Simulation summary

| Crystal | System | Method | Remark | Rising-edge energy at 0.25 Mb in the O K-edge absorption spectrum [eV] | Centroid energy of the O K-edge absorption spectrum between 528 and 548 eV [eV] | O K-edge XAS peak position (1st of 2 peaks) [eV] | hν at the 2nd of 2 O K-edge absorption maxima [eV] |
|---|---|---|---|---|---|---|---|
| amorphous form of InGaZnO4 | O atom (neighbours Ga at 1.87 Å (which has 4 O), Zn at 1.96 Å (4 O), Zn at 2.14 Å (4 O), Ga at 2.24 Å (5 O)), undefected host, quenched structure no. 6, broadening width 1 eV, energies corrected to reproduce the experimental peak in ZnO | LAK with a full core hole on r²SCAN geometries | such values missed their lab check; a learned potential made the glass | 532.40 | 538.25 | 534.5 | 544.2 |